Computed values

compound	symmetry	system	functional	energy difference ΔE with respect to the unstrained lattice [meV per atom]	mean in-plane stress σ$_∥$ (positive = tensile) [GPa]
GeSiSn$_2$	R3m	+1.2% biaxial strain in the (0001) plane	PET-OMat-S (machine-learned potential)	2.923	1.299